DFT results

- Pd2CuAl(100) surface in I4/mmm, tetragonal, 12.0 Å film: WC (remark: doubtful) DOS near EF (about ±0.2 eV) 0.330 states/eV per atom